Computed values

La2Co2Ge2N (010) surface in C2/m, 3.9 Å film by r2SCAN → workfunction 3.57 eV
MgPtIn, (110)-oriented film, about 11 Å thick, with Ga for the outermost In by r2SCAN → workfunction 3.87 eV
metallic rhodium (Rh) in Fm-3m, (001)-oriented surface, 5.7 Å film by optB88-vdW → workfunction 5.29 eV; vs lab value: Rh (fcc, Fm-3m): work function 4.8 eV (photoelectric)
CaLa2Ir, (11-20)-oriented film, about 8 Å thick (on the ordered crystal's own axes), with Sr for the outermost Ca by PBEsol → workfunction 2.83 eV
L12 FePd3 (311) surface in Pm-3m, 5.8 Å film by PBEsol → workfunction 4.67 eV
La4Sc, (110)-oriented film, about 8 Å thick ({100} on the underlying cubic axes), with Y for the outermost La by vdW-DF3-opt2 → workfunction 3.14 eV
VAu3 (100) surface in P4/nmm, 6.2 Å film by r2SCAN+SOC → workfunction 4.75 eV
Ba5AuAg4 (110) surface in P4/mmm, 11.3 Å film by HISS → workfunction 2.32 eV
RbCo3O6, (010) film, about 13 Å thick (on the ordered crystal's own axes), with Ir for the outermost Co by r2SCAN → workfunction 4.49 eV
WMoAl2 (110) surface in P4mm, 11.4 Å film by mBEEF → workfunction 4.61 eV
Cr8N in P42/mnm, (100) surface, 4.1 Å film by HSE06 → workfunction 4.92 eV
Rb4PtAs2 (11-20) surface in R-3m, 5.8 Å film by AM05 (remark: doubtful) → workfunction 0.71 eV
Ca2In in Pnma, (010) surface, 5.3 Å film by r2SCAN → workfunction 2.82 eV
La6SbTe3S2 (010) surface in C2/m, 13.0 Å film by HSE06 → workfunction 2.36 eV
LaMnRuP2 (100) surface in I-4m2, 10.0 Å film by LDA → workfunction 4.24 eV
CoCu5Sn6 (11-20) surface in R-3, 7.0 Å film by r2SCAN → workfunction 4.30 eV